DFT results

r²SCAN gives orthorhombic Cu3Ho4Os in Cmmm a density of 10.80 g/cm³, an energy above competing phases of 6 meV/atom and a states at Fermi level of 0.53 per eV per atom.
r²SCAN gives hexagonal AgCaP in P-62m a density of 4.98 g/cm³, an energy above competing phases of -21 meV/atom, a cohesive energy of 3.66 eV/atom and a states at Fermi level of 0.00 per eV per atom.